- TiO2 (titanium dioxide) [P6_222], ε_biax = +1% in the (10-10) plane: PET-OMat-S (machine-learned potential) energy relative to the unstrained cell 0.987 meV/atom, mean in-plane stress, positive in tension 0.824 GPa